Calculated properties

In experiments on Sr2IrO4 (I4/mmm), a = 3.89, c = 12.92 Å (K2MgF4 type). According to r²SCAN, distrontium iridium tetroxide (Sr$_2$IrO$_4$) in I4/mmm has a length of lattice vector a of 3.930 angstrom, a lattice constant c of 12.67 angstrom, a density of 7.321 g/cm3, an average distance from each atom to its closest neighbor of 2.125 angstrom and an avg. distance from Sr to its 9 NNs of 2.707 angstrom.
According to r²SCAN, Fe on the Si site in Mg$_2$GeSiN$_4$ in Pmn2$_1$ (1-in-4 replacement) has a length of lattice vector a of 6.212 angstrom, a unit cell dimension b of 5.733 angstrom, a lattice constant c of 5.065 angstrom, an average distance from the dopant site to its 4 nearest neighbors of 1.885 angstrom and a volume change per atom of 1.429 %.
According to r²SCAN, Pd substituting for Ag (12-fold site) in SrAg5Al7 in Imm2 (20% Pd) has a length of lattice vector a of 5.500 angstrom, a unit cell dimension b of 9.279 angstrom, a lattice constant c of 9.071 angstrom, an average distance from the dopant site to its 12 nearest neighbors of 2.907 angstrom and a volume change per atom of -1.631 %.
At the r²SCAN level, Te substituting for S in rock-salt YS in Fm-3m (1 in 16) shows a length of lattice vector a of 5.572 angstrom, an average distance from the dopant site to its 6 nearest neighbors of 2.962 angstrom and a volume change per atom of 2.550 %.
At the r²SCAN level, Bi substituting for Cd in CdPdPt2O6 in Cmmm (1 in 4) shows a length of lattice vector a of 7.215 angstrom, a unit cell dimension b of 10.28 angstrom, a lattice constant c of 3.216 angstrom, an average distance from the dopant site to its 8 nearest neighbors of 2.448 angstrom and a volume change per atom of 2.030 %.
When YSi2 (I41/amd) is measured, a = 4.04, c = 13.42 Å (alpha-ThSi2 type) and the density is 4.39 g/cm³ (tetragonal, theoretical density). According to r²SCAN, ThSi2-type yttrium disilicide in I4$_1$/amd has a length of lattice vector a of 3.977 angstrom, a lattice constant c of 14.55 angstrom, a density of 4.187 g/cm3, an average distance from each atom to its closest neighbor of 2.582 angstrom and a minimum interatomic distance of 2.345 angstrom.
According to PBEsol, Ag on the Pd site in V$_6$PdSb in Pm-3 (1-in-4 replacement) has a length of lattice vector a of 4.827 angstrom, an average distance from the dopant site to its 12 nearest neighbors of 2.708 angstrom and a volume change per atom of 0.399 %.
At the r²SCAN level, Hg on the Ga site in V$_2$GaC in P6$_3$/mmc (1-in-8 replacement) shows a length of lattice vector a of 2.929 angstrom, a lattice constant c of 12.89 angstrom, an average distance from the dopant site to its 12 nearest neighbors of 2.852 angstrom and a volume change per atom of 1.759 %.
According to r²SCAN, ScPd$_6$Bi in P4/mmm has a length of lattice vector a of 5.717 angstrom, a lattice constant c of 4.037 angstrom, a density of 11.23 g/cm3, an average distance from each atom to its closest neighbor of 2.804 angstrom and an avg. distance from Bi to its 12 NNs of 2.889 angstrom.
At the r2SCAN+D3(BJ) level, Ti on the Zr site in 1T-zirconium ditelluride in P-3m1 (11.1% Ti substitution) shows a length of lattice vector a of 3.960 angstrom, a lattice constant c of 6.709 angstrom, an average distance from the dopant site to its 6 nearest neighbors of 2.805 angstrom and a volume change per atom of -1.117 %.
At the r²SCAN level, Br on the O site in rutile tin dioxide (1-in-16 replacement) shows a length of lattice vector a of 4.898 angstrom, a lattice constant c of 3.274 angstrom, an average distance from the dopant site to its 3 nearest neighbors of 2.544 angstrom and a volume change per atom of 8.147 %.
Experimentally, LaCuS2 (monoclinic, P21/c) has a density of 5.3 g/cm³ (single crystal, X-ray density). According to HSE06, LaCuS2 in Pnma has a length of lattice vector a of 14.40 angstrom, a unit cell dimension b of 4.146 angstrom, a lattice constant c of 6.331 angstrom, a density of 4.684 g/cm3, an average distance from each atom to its closest neighbor of 2.452 angstrom and a minimum interatomic distance of 2.318 angstrom.